Bi2O3F (space group Pn-3m, #224) by r2SCAN+rVV10 → formation energy -1.4 eV per atom
Pt2PdS3 (space group P42/mmc, #131) by DFT-r2SCAN → formation energy -0.5 eV per atom
V2IrCrCa4O12 (space group P-1, #2) by r2SCAN+U → formation energy -2.7 eV per atom
ThMg2S4 (space group Imma, #74) by DFT-r2SCAN → formation energy -1.8 eV per atom
Zn4Hf3O10 (space group Pmn21) by DFT-r2SCAN → formation energy -2.7 eV per atom
GeSe (space group Cmcm) by rev-vdW-DF2 → formation energy -0.2 eV per atom [measured: GeSe (Pnma): formation enthalpy = -50.3 kJ/mol (298.15 K)]
Sr8Zr2Ta19Fe19Co2Sb21S8 (space group P3m1) by DFT-r2SCAN → formation energy -0.7 eV per atom
RhGa3Zn2O8 (space group R-3m, #166) by DFT-r2SCAN → formation energy -1.8 eV per atom